According to SCAN, Ca2Au (space group I4/mmm, No. 139) has a mean atomic volume of 29.2 Å³/atom.